Computed values

* Ta4ReSe10 (space group Cm, No. 8): PBEsol density of states within about 0.4 eV of the Fermi level 0.433 states/eV per atom
* Zr8C4S (space group P-4m2, No. 115): PBEsol density of states within about 0.4 eV of the Fermi level 0.500 states/eV per atom
* HfVNi4 (space group Pmmn, No. 59), on the lattice of VMoNi4: HISS density of states within about 0.4 eV of the Fermi level 0.464 states/eV per atom
* CrAg3Te4 (space group Ima2, No. 46): PBEsol density of states within about 0.4 eV of the Fermi level 0.568 states/eV per atom, spin polarisation near the Fermi level 33.01 %, largest spin moment on one atom 2.723 μB, energy relative to the P-43m order 9.052 meV/atom
* Ta2Mo9 (space group C2/m, No. 12): LDA density of states within about 0.4 eV of the Fermi level 0.536 states/eV per atom
* Sr4Ir4Ga2PbGe (space group I4mm, No. 107): HSE06 density of states within about 0.4 eV of the Fermi level 0.398 states/eV per atom
* AgAuGa2Te8 (space group P-1, No. 2): EV93 density of states within about 0.4 eV of the Fermi level 0.500 states/eV per atom
* Ir2CoPtSi2 (space group P3m1, No. 156): HSE06 density of states within about 0.4 eV of the Fermi level 0.251 states/eV per atom, spin polarisation near the Fermi level -19.84 %, largest spin moment on one atom 2.152 μB
* Al3B3N4As2 (space group P3m1, No. 156), -1.5% biaxial strain in the (0001) plane: LDA density of states within about 0.4 eV of the Fermi level 0.098 states/eV per atom
* Fe4Co8Ga3Si (space group Pm-3m, No. 221): MS1 density of states within about 0.4 eV of the Fermi level 0.273 states/eV per atom, spin polarisation near the Fermi level 52.60 %, largest spin moment on one atom 2.893 μB
* Ca3Fe2O5I2 (space group I4/mmm): SCAN density of states within about 0.4 eV of the Fermi level 0.187 states/eV per atom, spin polarisation near the Fermi level -57.46 %, largest spin moment on one atom 3.973 μB
* Mg2Hf2SbAs (space group Cmcm), +1% biaxial strain in the (001) plane: optB88-vdW density of states within about 0.4 eV of the Fermi level 0.426 states/eV per atom
* Ca3LaRh4Sn8 (space group Cm, No. 8): PBEsol density of states within about 0.4 eV of the Fermi level 0.413 states/eV per atom
* MnCo3Ga2 (space group P-3m1, No. 164), at 1.5 GPa: LDA density of states within about 0.4 eV of the Fermi level 0.709 states/eV per atom, spin polarisation near the Fermi level 37.08 %, largest spin moment on one atom 2.698 μB
* C18H10F2N2O4 (space group P-1, No. 2): PBEsol+D3(BJ) density of states within about 0.4 eV of the Fermi level 0.089 states/eV per atom
* Ti4ZnRh (space group P4/nmm), at 16 GPa: PBEsol density of states within about 0.4 eV of the Fermi level 0.675 states/eV per atom
* Rh2Cu4Al9 (space group P-3m1, No. 164): r2SCAN density of states within about 0.4 eV of the Fermi level 0.190 states/eV per atom
* TiTa2VS8 (space group P2/m, No. 10), on the lattice of HfTa2VS8: rVV10 density of states within about 0.4 eV of the Fermi level 0.550 states/eV per atom, spin polarisation near the Fermi level 28.79 %, largest spin moment on one atom 1.454 μB
* ZrTiIr4Cu2 (space group P4/mmm, No. 123), at 8 GPa: SOGGA density of states within about 0.4 eV of the Fermi level 0.708 states/eV per atom
* Sn3Si5C8 (space group P3m1), on the lattice of Ge3Si5C8: r2SCAN+rVV10 density of states within about 0.4 eV of the Fermi level 0.185 states/eV per atom
* USbBi (space group P4/nmm, No. 129), +3.6% biaxial strain in the (001) plane, other dimensions held: r2SCAN density of states within about 0.4 eV of the Fermi level 1.347 states/eV per atom, largest spin moment on one atom 2.567 μB, energy relative to the unstrained cell 31.44 meV/atom, mean in-plane stress, positive in tension 4.167 GPa
* AmBi (space group R-3m, No. 166): LDA density of states within about 0.4 eV of the Fermi level 2.322 states/eV per atom, highest zone-centre vibration of the computed cell 111.9 cm⁻¹, largest spin moment on one atom 6.253 μB
* BaPdAgBiSb (space group Pma2, No. 28), at 3 GPa: PBEsol density of states within about 0.4 eV of the Fermi level 0.375 states/eV per atom
* HfNi6Ge6 (space group P6/mmm), -0.75% biaxial strain in the (0001) plane: PBEsol+SOC density of states within about 0.4 eV of the Fermi level 0.586 states/eV per atom
* Pd4Cd3 (space group R-3): PBEsol density of states within about 0.4 eV of the Fermi level 0.368 states/eV per atom
* NiCu4 (space group P42/m, No. 84): HSE06 density of states within about 0.4 eV of the Fermi level 0.265 states/eV per atom
* MoSn3S6Se2 (space group C2/m, No. 12), at 2 GPa: PBEsol density of states within about 0.4 eV of the Fermi level 0.495 states/eV per atom
* MnNi3Ga2 (space group P-3m1), spins up-up-down: PBEsol density of states within about 0.4 eV of the Fermi level 0.628 states/eV per atom, spin polarisation near the Fermi level -9.82 %, largest spin moment on one atom 3.285 μB
* Ti2Ta2Se7Te (space group Pm, No. 6), -1% biaxial strain in the (001) plane: rev-vdW-DF2 density of states within about 0.4 eV of the Fermi level 0.474 states/eV per atom, energy relative to the unstrained cell 2.207 meV/atom, mean in-plane stress, positive in tension -1.405 GPa
* FePdB2 (space group Imma, No. 74), spins alternating (110) planes: PBEsol density of states within about 0.4 eV of the Fermi level 0.549 states/eV per atom, largest spin moment on one atom 0.806 μB, energy relative to the ferromagnetic start 8.98 meV per Fe atom
* NbW3Se6Te2 (space group P-6m2, No. 187), +1.6% uniaxial strain along [1-100]: LDA density of states within about 0.4 eV of the Fermi level 0.255 states/eV per atom
* Ta2W3TiC6 (space group P4mm, No. 99): BLYP density of states within about 0.4 eV of the Fermi level 0.414 states/eV per atom